Compound & Space group & Case & Theory & Theoretical smallest direct gap [eV] \\
\hline
AlBN$_2$ & #115 & external pressure of 2.5 GPa & hybrid DFT (HSE06) & 4.457 \\